Calculated properties

Crystal & Symmetry & System & Theory & Remark & Surface energy γ [J m⁻²] & measured \\
\hline
NbTaHfC3 & I4mm, No. 107 & (110) slab, 6.7 Å film & GGA-PBEsol & - & 1.72 & - \\
Pb7La3 & Cmmm, No. 65 & (100) slab, 7.1 Å film & GGA-PBE & doubtful: it includes the strain energy of another functional's geometry & 0.62 & - \\
Pt8Ti & I4/mmm, No. 139 & (001) slab, 3.9 Å film & r²SCAN & doubtful: it includes the strain energy of another functional's geometry & 2.25 & - \\
Al2PAs & R3m, No. 160 & (11-20) slab, 13.9 Å film & GGA-PBE & - & 0.78 & - \\
AlZnIr4B4 & C2/m, No. 12 & (110) slab, 11.3 Å film & PET-OMat-S (machine-learned potential) & - & 1.82 & - \\
GaB2N3 & Imm2, No. 44 & (100) slab, 4.1 Å film & r²SCAN & - & 2.03 & - \\
orthorhombic cadmium stannate & - & (010) slab, 14.9 Å film & GGA-PBEsol & - & 0.96 & - \\
Zn2SSe & R3m, No. 160 & (11-20) slab, 3.9 Å film & GGA-PBEsol & - & 0.36 & - \\
FeB-type TiSi & Pnma & (001) surface, 12.4 Å film & optB88-vdW & doubtful: it includes the strain energy of another functional's geometry & 2.56 & - \\
hawleyite (cadmium sulfide) & - & (110) slab, 14.4 Å film & GGA-PBEsol & - & 0.43 & - \\
PbSnO2 & Imma & (110) surface, 7.9 Å film & DFT-LDA & doubtful: it includes the strain energy of another functional's geometry & 0.56 & - \\
Al2CuCo & P4/mmm, No. 123 & (110) slab, 8.1 Å film & GGA-PBEsol & - & 1.78 & - \\
wurtzite HgS & P63mc & (10-10) surface, 14.7 Å film & PET-MAD-S 1.6 (machine-learned potential) & - & 0.21 & - \\
γ''-iron mononitride & - & (110) slab, 7.4 Å film & RPBE & doubtful: it includes the strain energy of another functional's geometry & 1.23 & - \\
Ga3As2Sb & P3m1 & (11-20) surface, 4.1 Å film & MACE-MPA-0 (machine-learned potential) & - & 0.43 & - \\
trirutile magnesium tantalate & - & (100) slab, 7.2 Å film & MACE-MPA-0 (machine-learned potential) & - & 0.99 & - \\
wilkmanite (trinickel tetraselenide) & - & (001) slab, 15.8 Å film & BLYP & doubtful: it includes the strain energy of another functional's geometry & 0.71 & - \\
body-centered cubic potassium & - & (111) slab, 16.8 Å film & r²SCAN & doubtful: it includes the strain energy of another functional's geometry & 0.15 & K (bcc, Im-3m): mean surface energy 0.149 J/m² \\
NaCsF2 & R-3m, No. 166 & (11-20) slab, 9.5 Å film & PET-MAD-S 1.6+D3(BJ) (machine-learned potential) & - & 0.34 & - \\
NbNiO4 & P2/c, No. 13 & (001) slab, 7.5 Å film & r²SCAN+rVV10 & doubtful: it includes the strain energy of another functional's geometry & 1.50 & - \\
HfZr2CN2 & P-3m1 & (10-10) surface, 11.2 Å film & r²SCAN & doubtful: it includes the strain energy of another functional's geometry & 2.80 & - \\
tetragonal zirconia & - & (101) slab, 11.8 Å film & GGA-PBE & doubtful: it includes the strain energy of another functional's geometry & 0.93 & ZrO2 (tetragonal, P42/nmc): mean surface energy 0.9 J/m² (nanostructure, surface enthalpy, nanocrystalline samples, area from XRD crystallite size, oxide melt solution calorimetry) \\
MgPt2Al & P21 & (001) surface, 14.9 Å film & r²SCAN+rVV10 & doubtful: it includes the strain energy of another functional's geometry & 1.48 & - \\
Sn4Pt & Ccce, No. 68 & (110) slab, 8.4 Å film & GGA-PBEsol & - & 0.71 & - \\